## Ta4NiCo in P4/mmm, 1/1 superlattice
SevenNet-0 (machine-learned potential) results
cell volume per atom: 17.3 Å³/atom

## RuSi2 in Fm-3m
PET-OMat-S (machine-learned potential) results
cell volume per atom: 15.3 Å³/atom

## NbZrCaBaO6 in Cm, 1/1 superlattice
DFT (PBE) results
cell volume per atom: 14.2 Å³/atom

## CuAgTi2 in P4mm
r2SCAN+D3(BJ) results
cell volume per atom: 15.1 Å³/atom